DFT results

Si(111) with a full monolayer of atomic H in atop positions, ordered monolayer of the alkene C14H12 (Si-H* + R-CH=CH2 → Si-CH2CH2R*, R = biphenyl-4-yl), 3.13 × 10¹⁴ molecules/cm², 2 per cell | BEEF-vdW on rev-vdW-DF2 geometries (remark: not checked against measurements) | reaction energy per molecule (from the uncoated surface and the gas, negative if favourable) -1.60 eV
a-In-Ga-O (cation ratio In:Ga = 1:5), Ga atom (neighbours O at 1.84, 1.85, 1.88 and 1.92 Å; nearest metal Ga at 2.94 Å; 2.39 Å from the defect) at an O vacancy (charge +2; the missing O was bonded to 1 In and 3 Ga; nearest metals In at 2.0 Å, Ga at 2.2 Å, Ga at 2.4 Å, Ga at 2.8 Å and Ga at 3.3 Å) | LAK on r²SCAN geometries (remark: such values missed their lab check; a learned potential made the glass; includes a lasting rearrangement of the glass) | quadrupole coupling C_Q of ⁷¹Ga 27.2 MHz | field-gradient asymmetry η 0.19
amorphous HfO2 with 6.7 OH per nm², reaction O-H* + Hf(NMe2)4 → O-Hf(NMe2)3* + HNMe2 (Hf(NMe2)4 = tetrakis(dimethylamido)hafnium) at a full inhibitor layer of hexanethiol (bound by HexSH + OH* → C6H13S* + H2O; 4.2 per nm²), 1.19 nm² cell | HSE06-D3(BJ)//r²SCAN+rVV10 (remark: not checked against measurements; a higher saddle may lie on the way; one patch of a glass that a learned potential made; the top may be a constrained point on the way into the layer) | transition-state energy (relative to the separated reactants) 1.96 eV | shift of the transition-state energy by the inhibitor (inhibited less uninhibited surface, each at its best site) 4.02 eV
clean Pt(111) surface, one impact of a neutral 4 eV Xe atom, incident axis tilted 45° from the surface normal, two top-layer Pt atoms 0.44 and 1.89 Å off axis, slab T = 0 K, depth from the top host atom (+ below, − above) | r²SCAN molecular dynamics (remark: one trajectory, not a mean) | kinetic energy of the projectile (at 1.3 fs) 4.07 eV | kinetic energy of the projectile (at 27.2 fs) 4.10 eV | kinetic energy of the projectile (at 53.6 fs) 4.12 eV | kinetic energy of the projectile (at 80.1 fs) 4.01 eV | kinetic energy of the projectile (at 107.5 fs) 3.40 eV | kinetic energy of the projectile (at 137.4 fs) 2.46 eV
CH3CH2CH2CH(ads) → CH3CH2CH2C(ads) + H(ads) on Al-terminated Al3Ti(110) | RPBE//rev-vdW-DF2 (remark: not checked against measurements) | reaction energy (each species adsorbed separately) 0.34 eV
CH2C(CH)N(a) → CH2CCH(a) + N(a) on the Al-terminated (001) face of θ-CuAl2 | harmonic transition-state theory on optB88-vdW//rev-vdW-DF2 (remark: the same calculation in rev-vdW-DF2 missed its lab check on barriers) | log10 of the backward rate constant in s⁻¹ (300 °C, per site at unit coverages) -4.3
MoO2Cl2 adsorbed on bare wurtzite-phase ZnO(10-10), coverage 0.75 per nm², reacted: split into MoO2Cl (on O and Zn) and Cl (on Zn), 1 Mo-Cl bond opened | RPBE-D3//r²SCAN+rVV10 (remark: not checked against measurements; other products may be lower) | reactive adsorption energy from the gas (negative if exothermic) -2.81 eV
wurtzite Ga0.75Sc0.25N doped with 8.33% Gd on the cation sites, σ = 0, single SQS configuration, Ga32Sc12Gd4N48 | r²SCAN+rVV10 (remark: not checked against measurements) | longitudinal sound speed along c at open circuit 6.74 km/s
gaseous [CaI2]2 | PBE0-D3(BJ) | shortest Ca-I distance (centre to ligand) 2.825 Å | longest Ca-I distance (centre to ligand) 3.153 Å | intrinsic atomic orbital charge on the central Ca 1.61 e | Bader charge on the central Ca 1.53 e | distance between the two central atoms 3.504 Å
bare Re(0001), surface Re atom (bonded to 12 Re; 2.1 Å below the surface's top heavy atom; one of 16 alike) | r²SCAN ΔSCF on r²SCAN+rVV10 geometries | core-level Re 4f7/2 binding energy (from the Fermi level, calibrated to one measured line) 40.33 eV | core-level Re 4f7/2 binding-energy shift (relative to the substrate's own line) -0.12 eV | initial-state part of the Re 4f7/2 shift (relative to the substrate's own line) -0.13 eV | final-state (screening) part of the Re 4f7/2 shift (relative to the substrate's own line) 0.01 eV
Ta (space group No. 229), free-standing [111] NW (diameter 0.98 nm), resolved by projection on spheres around the atoms, axial current, 300 K, 12 atoms in the 1D unit cell | DFT (r2SCAN) (remark: magnetic here, unlike the bulk, perhaps spuriously; functionals differ widely on its moments) | share of the ballistic conductance (on the undercoordinated atoms) 85.0 %
clean Ge(100)-p(2×2) with buckled dimers, Ga atom (in C2H6Ga; bonded to 2 C, and to Ge of the surface) of reacted GaMe3 (split into C2H6Ga (on Ge) and CH3 (on Ge)), surface coverage 0.78 nm⁻² | r²SCAN ΔSCF on r²SCAN+rVV10 geometries (remark: not checked against measurements; other products may be lower) | core-level Ga 2p3/2 binding-energy shift (relative to Ga bonded to 3 C in gaseous GaMe3) -1.36 eV | initial-state part of the Ga 2p3/2 shift (relative to Ga bonded to 3 C in gaseous GaMe3) 1.15 eV | final-state (screening) part of the Ga 2p3/2 shift (relative to Ga bonded to 3 C in gaseous GaMe3) -2.51 eV
gaseous TiCpH2, name: (cyclopentadienyl)dihydridotitanium | ωB97X-D3(BJ) | Hirshfeld charge on the Ti atom 0.37 e | Hirshfeld charge on the cyclopentadienyl ligand 0.03 e | Hirshfeld charge on each lone H on the central Ti -0.20 e | Hirshfeld spin population on the Ti atom 0.96 | Hirshfeld spin population on the cyclopentadienyl ligand 0.06 | Hirshfeld spin population on each lone H on the central Ti -0.01
clean Mo(110) surface, MoCl5 adsorbed on a full inhibitor layer of (dimethylamino)trimethylsilane (bound by SiMe3(NMe2) → SiC5H14N* + ½ H2; 2.0 per nm²), 1.54 nm² slab cell, gas phase at 10 Pa | transition-state theory on r²SCAN+rVV10 (remark: not checked against measurements; the inhibitors move aside, over an unknown barrier; with estimated vibrations) | log10 of the equilibrium fractional coverage by the intact molecule, ignoring reactions (400 °C) 0.0
gas-phase ion-pair formation e⁻ + PCl2(NHMe) → PCl2⁻ + NHMe⁺ (rearranged) + e⁻ | B2GP-PLYP-D3(BJ)//ωB97X-D3(BJ) (remark: not checked against measurements) | thermochemical threshold energy at 0 K 7.70 eV
amorphous InGaZnO_x (In/Ga/Zn molar ratio 1/1/2), O atom (bonded to 2 Ga and 1 Zn; 2.88 Å from the defect) at interstitial H (charge -1; as a hydroxyl; nearest metals Zn at 2.4 Å, Zn at 2.5 Å, Zn at 2.6 Å, In at 2.8 Å and Zn at 3.1 Å) | LAK on r²SCAN geometries (remark: such values missed their lab check; a learned potential made the glass; it may ionize in a larger cell; metals trap two of the electrons, and in HSE06 such forms are almost never as stable as charge +1) | quadrupole coupling C_Q of ¹⁷O 4.16 MHz